Computed values

Ge3Si (R-3m), +3% biaxial strain in the (0001) plane; Tersoff (force field); elastic strain energy 22.38 meV/atom; ⟨σ∥⟩ (tension positive) 5.185 GPa